We ran r2SCAN+rVV10 on K2HgSnI4 (C2/m, #12) and found that its d_NN(Sn–I) is 3.14 angstrom, its d_NN(K–I) is 3.46 angstrom and its d_NN(K–Hg) is 3.74 angstrom.
We ran DFT (r2SCAN) on CaGe (Cmcm, #63) and found that its d_NN(Ge–Ge) is 2.54 angstrom and its d_NN(Ca–Ge) is 3.10 angstrom.
When Cs4ReO5 (I4, #79) is calculated with r2SCAN+rVV10, the d_NN(Re–O) is 1.76 angstrom and the d_NN(Cs–O) is 2.86 angstrom.
We ran DFT (r2SCAN) on SrPt3Ge2 (P63/mmc) and found that its d_NN(Pt–Ge) is 2.49 angstrom, its d_NN(Pt–Pt) is 2.80 angstrom and its d_NN(Sr–Ge) is 3.33 angstrom.
We ran DFT (r2SCAN) on La2ZnSi (Fm-3m) and found that its d_NN(La–Si) is 3.22 angstrom and its d_NN(La–Zn) is 3.22 angstrom.
When CaV2O6 (calcium metavanadate) (Pmn21, #31) is calculated with DFT (r2SCAN), the d_NN(V–O) is 1.64 angstrom and the d_NN(Ca–O) is 2.33 angstrom.
When fcc neodymium is calculated with DFT (r2SCAN), the d_NN(Nd–Nd) is 3.69 angstrom.
We ran DFT (r2SCAN) on RbTlSnF6 (P-31c, #163) and found that its d_NN(Sn–F) is 1.98 angstrom, its d_NN(Tl–F) is 2.78 angstrom and its d_NN(Rb–F) is 2.88 angstrom.
When YZrBi (I4/mmm, #139) is calculated with r2SCAN+rVV10, the d_NN(Zr–Zr) is 3.05 angstrom, the d_NN(Y–Bi) is 3.13 angstrom and the d_NN(Zr–Bi) is 3.13 angstrom.
We ran DFT (r2SCAN) on PdCuAl3 (Cmc21, #36) and found that its d_NN(Cu–Al) is 2.49 angstrom and its d_NN(Pd–Al) is 2.58 angstrom.
We ran DFT (r2SCAN) on CaFeRhP2 (I-4m2) and found that its d_NN(Fe–P) is 2.32 angstrom, its d_NN(Rh–P) is 2.32 angstrom and its d_NN(Ca–P) is 3.09 angstrom.
We ran r2SCAN+U on Yb2CoRhO6 (C2/m, #12) and found that its d_NN(Co–O) is 1.89 angstrom, its d_NN(Rh–O) is 2.01 angstrom and its d_NN(Yb–O) is 2.21 angstrom.